Calculated properties

the reactant complex of the gas-phase ligand exchange IrCl3 + Al(C2H5)3 → Ir(C2H5)Cl2 + Al(C2H5)2Cl, triplet
functional: ωB97X-D3(BJ)
r(Ir–Cl) of the scissile bond: 2.33 Å
Mayer bond order of the reaction's scissile Ir–Cl bond: 0.56
r(Al–C) of the scissile bond: 2.44 Å
Mayer bond order of the reaction's scissile Al–C bond: 0.44
separation of the iridium and carbon atoms between which the reaction forms a bond: 3.39 Å
Mayer bond order for the iridium–carbon bond established in the course of the reaction: 0.02